DFT results

[DFT (PBEsol)] Na2Tl3Br5 [C2/m, monoclinic]: vt (polycrystal) = 1.219 km/s, ΘD (elastic) = 128.5 K
[DFT (PBEsol)] Sr2PtO4 [Cmmm, orthorhombic]: vt (polycrystal) = 2.670 km/s, ΘD (elastic) = 348.0 K
[DFT (PBEsol)] BaAg2SiS4 [I222, orthorhombic]: vt (polycrystal) = 1.987 km/s, ΘD (elastic) = 236.1 K
[DFT (PBEsol)] IrAsTe [Pca2_1, orthorhombic]: vt (polycrystal) = 2.940 km/s, ΘD (elastic) = 360.4 K
[HISS] Li4CuNCl2 [Immm, orthorhombic]: vt (polycrystal) = 3.130 km/s, ΘD (elastic) = 416.0 K
[N12] SrAg2Se2 [I4/mmm, tetragonal]: vt (polycrystal) = 1.665 km/s, ΘD (elastic) = 196.2 K
[DFT (PBEsol)] ZrNiSi4 [R-3m, rhombohedral]: vt (polycrystal) = 4.009 km/s, ΘD (elastic) = 534.0 K
[PET-MAD-S 1.6 (machine-learned potential)] Rb2AcYTeS3 [Pm, monoclinic]: vt (polycrystal) = 2.273 km/s, ΘD (elastic) = 234.9 K
[SG4] ordered Sr0.5Ca0.5ScPO [Pm, monoclinic]: vt (polycrystal) = 2.080 km/s, ΘD (elastic) = 249.9 K
[DFT (PBEsol)] ScAl2B2N5 [Imm2, orthorhombic]: vt (polycrystal) = 4.830 km/s, ΘD (elastic) = 774.9 K
[DFT (PBEsol)] MgSnPAs [I2_12_12_1, orthorhombic]: vt (polycrystal) = 2.444 km/s, ΘD (elastic) = 274.4 K
[PET-OMat-S (machine-learned potential)] Hf4V3MoGa4 [I-42m, tetragonal]: vt (polycrystal) = 2.021 km/s, ΘD (elastic) = 263.2 K
[PET-OMat-S (machine-learned potential)] TaTi2Mo9 [Immm, orthorhombic]: vt (polycrystal) = 2.695 km/s, ΘD (elastic) = 358.8 K
[PET-OMat-S (machine-learned potential)] MgSbAs [Pna2_1, orthorhombic]: vt (polycrystal) = 1.991 km/s, ΘD (elastic) = 209.8 K
[SevenNet-0 (machine-learned potential)] V6Pd2CuAu [Amm2, orthorhombic]: vt (polycrystal) = 2.303 km/s, ΘD (elastic) = 322.4 K
[DFT (PBEsol)] Y2SSe2 [Immm]: vt (polycrystal) = 2.391 km/s, ΘD (elastic) = 264.6 K
[SevenNet-0 (machine-learned potential)] K3YLu2Te6 [C2/m, monoclinic]: vt (polycrystal) = 1.566 km/s, ΘD (elastic) = 158.2 K
[DFT (PBEsol)] PbLaZnNbO6 [R3, rhombohedral]: vt (polycrystal) = 2.459 km/s, ΘD (elastic) = 350.0 K
[DFT (PBEsol)] MnCo3Ni [Cm, monoclinic] (remark: doubtful): vt (polycrystal) = 3.669 km/s, ΘD (elastic) = 558.4 K
[SevenNet-l3i5 (machine-learned potential)] Cs2KRbAgAuP2 [P1, triclinic]: vt (polycrystal) = 1.035 km/s, ΘD (elastic) = 106.7 K
[PET-MAD-S 1.6+D3(BJ) (machine-learned potential)] Ag2CdGeSeS3 [Cm, monoclinic]: vt (polycrystal) = 1.622 km/s, ΘD (elastic) = 190.9 K
[r2SCAN meta-GGA] ordered In0.5Ga0.5P0.5As0.5 [P222_1, orthorhombic]: vt (polycrystal) = 2.828 km/s, ΘD (elastic) = 323.7 K
[DFT (PBEsol)] Li3BiSe3S [Cm, monoclinic]: vt (polycrystal) = 1.312 km/s, ΘD (elastic) = 152.0 K
[MACE-MPA-0 (machine-learned potential)] MoW2Mn6Pt3 [C2/m, monoclinic]: vt (polycrystal) = 2.589 km/s, ΘD (elastic) = 357.0 K
[BEEF-vdW] Ca3SnSe4 [Pm-3m]: vt (polycrystal) = 2.607 km/s, ΘD (elastic) = 284.3 K
[r2SCAN meta-GGA] BaPbSn2F8 [Imm2, orthorhombic]: vt (polycrystal) = 1.537 km/s, ΘD (elastic) = 194.8 K
[DFT (PBEsol)] Ba2SrPbTeS3 [Pm, monoclinic]: vt (polycrystal) = 2.073 km/s, ΘD (elastic) = 218.0 K
[DFT (PBEsol)] AlTlBiAsTe4 [P2/m, monoclinic]: vt (polycrystal) = 1.872 km/s, ΘD (elastic) = 200.7 K
[HSE06 hybrid DFT] Pt2CuZn [Pmmm]: vt (polycrystal) = 2.013 km/s, ΘD (elastic) = 280.2 K
[DFT (PBEsol)] ZrV3Ru4 [P4/mmm]: vt (polycrystal) = 2.692 km/s, ΘD (elastic) = 373.5 K
[DFT (PBEsol)] BAl2P2As [P3m1, trigonal]: vt (polycrystal) = 4.084 km/s, ΘD (elastic) = 514.3 K
[Stillinger-Weber (force field)] ordered Zn0.75Hg0.25S0.25Se0.25Te0.5 [Cm, monoclinic]: vt (polycrystal) = 2.071 km/s, ΘD (elastic) = 233.2 K